Calculated properties

monoclinic ScBiS$_{3}$ in P2$_{1}$/m, (100) surface, 6.1 Å thick layer / HISS+SOC / EA: 4.7 eV
D03 Fe$_{3}$Ga, Al$_{Ga}$, 1 out of 8 / DFT (PBEsol) / density of states within about 0.4 eV of the Fermi energy: 0.954 states/eV per atom / near-E$_{F}$ spin polarization: -30.55 % / net spin magnetisation per cell: 47.75 μ_B / maximum local spin moment: 2.449 μ_B